* YCoIn5 (space group P4/mmm): vdW-DF-C09 DOS within ~0.2 eV of E_F 0.358 states/eV per atom
* TiV₃C₂P₂ (space group P3m1): PBEsol volume 11.1 Å3/atom
* α-zinc diphosphide (space group P4₃2₁2), shear strain of +1.5% between the [001] and [100] directions: MACE-MPA-0+D3(BJ) (machine-learned potential) strain energy 0.416 meV per atom, shear stress τ 0.463 GPa
* Cu2SnTe3 (space group Imm2): optPBE-vdW DOS within ~0.2 eV of E_F 0.189 states/eV per atom
* ZrTe2Cl2 (space group C2/m): HSE06+D3(BJ) theoretical band-gap energy 0.00 eV
* La2AuO2 (space group I4/mmm): PBEsol ΔE_f -2.55 eV atom⁻¹
* BiTeS (space group C2/m), +3.6% uniaxial deformation along [010]: PET-OMAD-S (machine-learned potential) (remark: without LO-TO splitting) ω_max(Γ) 207 cm^-1
* SnGe₅C₂ (space group R3m): r2SCAN (remark: without LO-TO splitting) ω_max(Γ) 865 cm^-1
* Al2Te3 (space group Imm2): PBEsol shear modulus (VRH average) 16.68 GPa, polycrystalline Young's modulus (Hill) 41.34 GPa, ν (Hill average) 0.239, polycrystalline longitudinal sound velocity 3.240 km/s, transverse sound velocity v_t of the polycrystalline aggregate 1.897 km/s
* HfTi₃Zn₂ intermetallic (space group P4mm): PBEsol ΔE_f -0.16 eV atom⁻¹
* Ca2HfZrGe2O10 (space group P-1): PBEsol (remark: doubtful: the cell's symmetry or starting geometry may have kept it from a lower structure) highest Γ-point phonon frequency of the simulation cell 842.9 cm^-1
* CsAuS₂ (cesium gold sulfide) (space group P4/mbm): BEEF-vdW shear modulus (VRH average) 10.65 GPa, polycrystalline Young's modulus (Hill) 27.24 GPa, second-order elastic constant C11 27.40 GPa, second-order elastic constant C12 12.03 GPa, second-order elastic constant C13 7.89 GPa
* Ag₃NbS₂Te₂ (space group Cmm2): r2SCAN ΔE_f -0.46 eV atom⁻¹
* HfGeS2 (space group R-3m): PET-OMat-S (machine-learned potential) shear modulus (VRH average) 30.25 GPa, polycrystalline Young's modulus (Hill) 76.86 GPa, second-order elastic constant C11 104.3 GPa, second-order elastic constant C12 37.41 GPa, second-order elastic constant C13 19.51 GPa, second-order elastic constant C33 142.0 GPa
* FeTl₃ intermetallic (space group P4₂/mnm): PBEsol (remark: without LO-TO splitting) ω_max(Γ) 222 cm^-1
* LaClBrI (space group R3m): LDA min. optical phonon freq. at Γ (imag. as negative) 72.68 cm^-1